Compound  Case  Theory  Remark  Result
amorphous In-Ga-Zn oxide (In:Ga:Zn = 5:1:3)  Zn atom (bonded to 5 O; 3.83 Å from the defect) at an O vacancy holding one H (charge +1; as H on metal; the missing O was bonded to 3 In and 1 Ga; nearest metals Ga at 1.8 Å, In at 2.2 Å, In at 2.3 Å, In at 2.3 Å and In at 3.4 Å)  LAK on r2SCAN geometries  such values missed their lab check; a learned potential made the glass  ⁶⁷Zn quadrupolar coupling constant C_Q -8.2 MHz
amorphous mixed oxide of indium, gallium and zinc in the atomic proportions 1:3:6  Zn atom (bonded to 4 O; 2.40 Å from the defect) at an O vacancy (charge +2; the missing O was bonded to 1 Ga and 3 Zn; nearest metals Ga at 2.1 Å, Zn at 2.4 Å, Zn at 2.4 Å, Zn at 2.6 Å and Zn at 2.9 Å)  LAK on r2SCAN geometries  such values missed their lab check; a learned potential made the glass; includes a lasting rearrangement of the glass  ⁶⁷Zn quadrupolar coupling constant C_Q 25.0 MHz
underdense amorphous InGaZnO4 of density 5.24 g/cm³  Zn atom (bonded to 4 O; to 3 O without the defect; 2.79 Å from the defect) at interstitial H (charge -1; as a hydroxyl; nearest metals Ga at 2.5 Å, In at 2.6 Å, Zn at 2.8 Å, In at 3.0 Å and In at 3.1 Å)  HSE06 on r2SCAN geometries  such values missed their lab check; a learned potential made the glass; metals trap two of the electrons, and in HSE06 such forms are almost never as stable as charge +1  ⁶⁷Zn quadrupolar coupling constant C_Q 47.3 MHz
amorphous mixed oxide of indium, gallium and zinc in the atomic proportions 1:1:4  Zn atom (bonded to 4 O at 1.94 to 1.99 Å) (the lower in coupling of 2 such), defect-free, melt-quenched sample 3  LAK on r2SCAN geometries  such values missed their lab check; a learned potential made the glass; the sign means little, as η is near 1  ⁶⁷Zn quadrupolar coupling constant C_Q 12.1 MHz
amorphous GaZnO_x (Ga/Zn = 1/5)  Zn atom (bonded to 5 O; 3.78 Å from the defect) at an O vacancy (charge 0; the missing O was bonded to 4 Zn; nearest metals Zn at 1.4 Å, Zn at 1.9 Å, Zn at 1.9 Å, Ga at 3.3 Å and Zn at 3.5 Å)  HSE06 on r2SCAN geometries  such values missed their lab check; a learned potential made the glass  ⁶⁷Zn quadrupolar coupling constant C_Q -17.6 MHz
amorphous mixed oxide of indium, gallium and zinc in the atomic proportions 5:1:6  Zn atom (bonded to 4 O; 3.85 Å from the defect) at an O vacancy (charge 0; the missing O was bonded to 2 In and 2 Zn; nearest metals In at 1.6 Å, Zn at 1.8 Å, Zn at 2.1 Å, In at 2.3 Å and Ga at 3.7 Å)  HSE06 on r2SCAN geometries  such values missed their lab check; a learned potential made the glass; the sign means little, as η is near 1  ⁶⁷Zn quadrupolar coupling constant C_Q -20.4 MHz
amorphous In-Zn oxide (In:Zn = 1:3)  Zn atom (bonded to 4 O at 1.95 to 2.09 Å), defect-free, quenched sample 1  r2SCAN with semicore states  such values missed their lab check; a learned potential made the glass  ⁶⁷Zn quadrupolar coupling constant C_Q 23.0 MHz
amorphous mixed oxide of indium, gallium and zinc in the atomic proportions 2:1:3  Zn atom (bonded to 5 O; 2.60 Å from the defect) at an O vacancy holding two H (charge 0; as two H on metals; the missing O was bonded to 1 In, 1 Ga and 2 Zn; nearest metals Ga at 1.9 Å, Zn at 2.1 Å, Zn at 2.1 Å, In at 2.4 Å and Zn at 3.3 Å)  r2SCAN  such values missed their lab check; a learned potential made the glass  ⁶⁷Zn quadrupolar coupling constant C_Q 31.5 MHz; quadrupole asymmetry parameter η 0.79
amorphous mixed oxide of indium, gallium and zinc in the atomic proportions 1:1:2  Zn atom (bonded to 4 O; 3.81 Å from the defect) at an O vacancy holding one H (charge -1; as H on metal; the missing O was bonded to 1 In and 2 Zn; nearest metals Zn at 1.9 Å, Zn at 2.3 Å, Zn at 2.9 Å, In at 2.9 Å and Zn at 3.3 Å)  HSE06 on r2SCAN geometries  such values missed their lab check; a learned potential made the glass; it may ionize in a larger cell; metals trap two of the electrons, and in HSE06 such forms are almost never as stable as charge +1; includes a lasting rearrangement of the glass; the sign means little, as η is near 1  ⁶⁷Zn quadrupolar coupling constant C_Q 20.3 MHz
amorphous mixed oxide of indium, gallium and zinc in the atomic proportions 2:1:2  Zn atom (bonded to 5 O; 2.37 Å from the defect) at interstitial H (charge +1; as a hydroxyl; nearest metals Ga at 2.3 Å, Zn at 2.4 Å, Ga at 2.5 Å, Ga at 2.9 Å and In at 3.3 Å)  LAK on r2SCAN geometries  such values missed their lab check; a learned potential made the glass; includes a lasting rearrangement of the glass  ⁶⁷Zn quadrupolar coupling constant C_Q -11.1 MHz
amorphous GaZnO_x (Ga/Zn = 5/1)  Zn atom (bonded to 4 O; 2.46 Å from the defect) at an O vacancy (charge 0; the missing O was bonded to 2 Ga and 1 Zn; nearest metals Ga at 1.6 Å, Ga at 1.8 Å, Zn at 2.5 Å, Ga at 3.0 Å and Ga at 3.3 Å)  r2SCAN  such values missed their lab check; a learned potential made the glass  ⁶⁷Zn quadrupolar coupling constant C_Q 25.5 MHz; quadrupole asymmetry parameter η 0.45
amorphous mixed oxide of indium, gallium and zinc in the atomic proportions 2:1:1  Zn atom (bonded to 4 O; 3.05 Å from the defect) (the lower in coupling of 2 such) at an O vacancy holding two H (charge 0; as two H on metals; the missing O was bonded to 2 Ga and 1 Zn; nearest metals Ga at 1.9 Å, Zn at 1.9 Å, Ga at 2.2 Å, Ga at 2.8 Å and In at 3.6 Å)  r2SCAN  such values missed their lab check; a learned potential made the glass; includes a lasting rearrangement of the glass; the sign means little, as η is near 1  ⁶⁷Zn quadrupolar coupling constant C_Q -26.4 MHz; quadrupole asymmetry parameter η 0.95
amorphous In-Ga-Zn oxide (In:Ga:Zn = 3:1:2)  Zn atom (bonded to 4 O; 3.64 Å from the defect) at an O vacancy holding one H (charge +1; as H on metal; the missing O was bonded to 3 In and 1 Zn; nearest metals Zn at 1.8 Å, In at 2.1 Å, In at 2.5 Å, In at 2.6 Å and Zn at 3.6 Å)  r2SCAN  such values missed their lab check; a learned potential made the glass  ⁶⁷Zn quadrupolar coupling constant C_Q -30.3 MHz; quadrupole asymmetry parameter η 0.65
amorphous InZnO_x (In/Zn = 1/1)  Zn atom (bonded to 4 O at 1.92 to 2.03 Å) (the higher in coupling of 2 such), defect-free, melt-quenched sample 3  HSE06 on r2SCAN geometries  such values missed their lab check; a learned potential made the glass  ⁶⁷Zn quadrupolar coupling constant C_Q 20.6 MHz
amorphous In-Zn oxide (In:Zn = 1:5)  Zn atom (bonded to 4 O at 1.97 to 2.09 Å), defect-free, quenched sample 2  r2SCAN with semicore states  such values missed their lab check; a learned potential made the glass  ⁶⁷Zn quadrupolar coupling constant C_Q 22.7 MHz
amorphous InZnO_x (In/Zn = 5/1)  Zn atom (bonded to 5 O at 1.98 to 2.24 Å), defect-free, melt-quenched sample 1  LAK on r2SCAN geometries  such values missed their lab check; a learned potential made the glass  ⁶⁷Zn quadrupolar coupling constant C_Q -18.9 MHz
amorphous mixed oxide of indium, gallium and zinc in the atomic proportions 3:1:1  Zn atom (with a share of the trapped electrons; neighbours O at 1.89, 1.98 and 2.27 Å; nearest metal Ga at 2.33 Å; 1.76 Å from the defect) at an O vacancy holding one H (charge -1; as H on metal; the missing O was bonded to 2 In and 1 Zn; nearest metals Ga at 1.1 Å, Zn at 1.8 Å, Zn at 2.0 Å, In at 3.3 Å and Zn at 3.4 Å)  LAK on r2SCAN geometries  such values missed their lab check; a learned potential made the glass; it may ionize in a larger cell; metals trap two of the electrons, and in HSE06 such forms are almost never as stable as charge +1  ⁶⁷Zn quadrupolar coupling constant C_Q 36.0 MHz; quadrupole asymmetry parameter η 0.77
amorphous GaZnO_x (Ga/Zn = 1/1)  Zn atom (bonded to 5 O; 2.44 Å from the defect) at interstitial H (charge +1; as a hydroxyl; nearest metals Ga at 2.2 Å, Zn at 2.4 Å, Zn at 2.5 Å, Zn at 2.6 Å and Ga at 2.7 Å)  HSE06 on r2SCAN geometries  such values missed their lab check; a learned potential made the glass  ⁶⁷Zn quadrupolar coupling constant C_Q 12.4 MHz